Calculated properties

PBEsol run on H-terminated Si(110) (apart from the reaction site), band of the bend of SiH bonded to three Si (4 modes per cell) at the reacting site after the step Ga(CH3)3(g) → Ga(CH3)2* + CH3* (at two bonded surface atoms (bare Si and bare Si)), cell covering 1.3 square nanometres (remark: not checked against measurements; the product may have lower forms; rough, from few k-points) finished: infrared intensity (per cell, summed over both in-plane directions) = 1100 km/mol
r²SCAN+rVV10//rev-vdW-DF2 run on CHCHCCHC* → CHCHCCC* + H* step on a η2-CuAl(001) slab with Al/Cu termination, Miller indices referred to axes b < c < a (remark: the same calculation in rev-vdW-DF2 missed its lab check) finished: activation barrier from the adsorbed reactant = 1.68 eV
r²SCAN run on amorphous indium gallium zinc oxide with an atomic ratio of In:Ga:Zn = 1:1:2, H atom (neighbours Ga at 1.69 Å (which has 3 O), Zn at 1.85 Å (3 O), Zn at 1.92 Å (3 O); nearest O at 2.55 and 2.73 Å) at an O vacancy with one H 3.4 Å away (charge 0; as H on metal; the missing O was bonded to 1 Ga and 3 Zn; the metals nearest to the vacant site are Zn at 1.8 Å, Ga at 1.8 Å, Zn at 2.9 Å, Zn at 3.4 Å and Zn at 3.4 Å) (remark: a learned potential made the glass; this form is never the stable one in HSE06) finished: net s spin on the atom (in its PAW sphere) = 0.001 electrons
r²SCAN ΔSCF on r²SCAN+rVV10 geometries run on bare Cu(111), C atom (bonded to H, O and 2 C; C-O 1.42 Å, C-C 1.52 Å) of intact adsorbed Ti(OiPr)4, coverage 0.67 per nm² (remark: not checked against measurements; the hole is probably overscreened in this small cell; a charge-transfer final state, so the main line may lie higher) finished: core-level C 1s binding-energy shift (relative to C bonded to H, O and 2 C in gaseous Ti(OiPr)4, after adding the adsorbate-free surface's work function) = 1.06 eV, final-state (screening) part of the C 1s shift (relative to C bonded to H, O and 2 C in gaseous Ti(OiPr)4, after adding the adsorbate-free surface's work function) = -1.20 eV
rev-vdW-DF2 run on Al(N(CH3)2)(CH3)2(ads) on Al-terminated ZrAl3(110) in the D0₂₃ structure (remark: this method missed its lab check; some starts fell apart, so it may be short-lived) finished: adsorption energy (negative if bound) = -1.98 eV, formation energy (against Al(s), CH4(g), NH3(g) and H2(g)) = 0.86 eV
RPBE//rev-vdW-DF2 run on elementary step HI* → H* + I* over the silicon-terminated (112) facet of tetragonal WSi2 with chlorine preadsorbed at 4.8 atoms nm⁻², 1.24 nm² of surface per periodic cell (remark: the reactant is unbound in this method, so this means little) finished: activation barrier from the adsorbed reactant = 0.53 eV
r²SCAN+rVV10 run on bulk solid ZrF4 (space group C2/c), etch reaction ZrF4(s) + DME(g) → ZrF4(DME)(g) (DME = 1,2-dimethoxyethane) finished: overall reaction energy per atom removed = 1.16 eV
ωB97M-V//ωB97X-D3(BJ) run on gas-phase dissociation ZrCl3(hfac)⁻ → ZrCl3 + hfac⁻, hfac: hexafluoroacetylacetonato (remark: not checked against measurements) finished: dissociation energy at 0 K = 4.13 eV
r²SCAN run on cubic silicon carbide (SiC) (space group F-43m), Si-site N at a perfect (undissociated) screw dislocation, Burgers vector 1/2⟨110⟩, line along ⟨110⟩, core structure: glide set, reconstructed with a double period, one defect per 12.3 Å of line (remark: this method missed its lab check in Si; the core shifts or is rebuilt, so it depends on the defects' spacing) finished: binding energy to the dislocation (positive if they attract, charge +1) = 2.88 eV, binding energy to the dislocation (positive if they attract, charge 0) = 3.02 eV
HSE06 run on near-interface nitrogen interstitial in SiO2/Si(001) model 2, 1.3 Å into the Si from interface 1, bonded to 3 Si at charge +1, bonded to 3 Si at charge -1 (remark: one site in one model; the defect moves or rebonds away from this site) finished: net spin moment (charge state 0) = 1 μB, length of the N atom's shortest bond, to Si (charge state 0) = 1.723 Å, intrinsic atomic orbital (IAO) charge of the N atom (charge state 0) = -1.05 e, largest Hirshfeld spin of one atom, on Si (charge state 0) = 0.32 μB
HSE06-D3(BJ)//r²SCAN+rVV10 run on amorphous SiO2 with 4.1 OH per nm², reaction O-H* + (O)2Ta(NMe2)3* → (O)3Ta(NMe2)2* + HNMe2 (later ligand exchange; following O-H* + Ta(NMe2)5 → O-Ta(NMe2)4* + HNMe2 and then O-H* + O-Ta(NMe2)4* → (O)2Ta(NMe2)3* + HNMe2; the grafted Ta is bonded to two O of the surface), 1.45 nm² cell (remark: one patch of a glass that a learned potential made) finished: theoretical gap of the thin slab with its surface states (before the step) = 4.80 eV, highest occupied level of the slab (before the step, relative to vacuum) = -6.05 eV, lowest unoccupied level of the slab (before the step, relative to vacuum) = -1.24 eV, theoretical gap of the thin slab with its surface states (at the transition state) = 4.26 eV, theoretical gap of the thin slab with its surface states (after the step, with any gaseous product gone) = 4.86 eV, highest occupied level of the slab (after the step, with any gaseous product gone, relative to vacuum) = -6.35 eV
HISS run on V_O near the SiO2/GaN(1-100) interface, within a-SiO2, 2.3 Å beyond interface 1, first shell of 2 Si (remark: one site in one model; the same calculation in HSE06 missed its lab check) finished: transition level above valence band of GaN (+2/0) = 1.77 eV
HSE06 run on baddeleyite (zirconia), hafnium substituting for zirconium neighboring tantalum substituting for zirconium, charge 0, spin 1/2, about C1 symmetry, nucleus: Hf with 7 O at 2.05 to 2.26 Å, part of the defect, 3.45 Å from the atom with the most spin (remark: hardly checked against measurements for such a metal; the isotropic part lacks core polarization) finished: principal ¹⁷⁷Hf hyperfine value (smallest in size) = 0.76 MHz, principal ¹⁷⁷Hf hyperfine value (middle in size) = 0.97 MHz, principal ¹⁷⁷Hf hyperfine value (largest in size) = 1.11 MHz
r²SCAN+rVV10 run on hexafluoroacetylacetone (enol) adsorbed on β-Si3N4(0001) with 6.0 OH and 6.0 NH per nm², coverage 0.67 per nm², intact (remark: not checked against measurements; the surface is metastable, as it has a lower form) finished: adsorption energy (negative if bound) = -0.77 eV
ωB97M-V//ωB97X-D3(BJ) run on product complex of the gas-phase ligand exchange Sc(N(CH3)2)3 + SiH2Cl2 → Sc(N(CH3)2)2Cl + SiH2ClN(CH3)2, S = 0 (remark: not checked against measurements) finished: enthalpy at 298 K relative to the separated reactants = -229.6 kJ/mol
HSE06 run on wurtzite AlN (space group P63mc), Ir on Al's site, charge 0, spin 1, about C3v symmetry, nucleus: Ir with 4 N at 2.06 to 2.07 Å, part of the defect and with the most spin (remark: transition-metal guests' couplings missed their lab check; the orbital term is left out, and may be large; the isotropic part lacks core polarization; in a test radical the isotropic part was over 25% off the all-electron value) finished: axial ¹⁹³Ir hyperfine coupling b (A∥ = a + 2b) = -21.2 MHz